(11-20) BaKSb surface [P6_3/mmc], 6.0 Å film | PBEsol | γ_surf: 0.42 J m-2
Mo3S2Se3Te [Cm], 2D slab, 1 layer | r2SCAN+D3(BJ) | heat of formation: -0.67 eV atom⁻¹
(111) Co3Si surface [Pm-3m], 11.9 Å film | MACE-MPA-0 (machine-learned potential) | γ_surf: 2.06 J m-2
TiTaNi2Si2 [Amm2], (010) surface, 5.9 Å film | LDA | density of states N(E) averaged over approximately E_F ± 0.2 eV: 0.966 states/eV per atom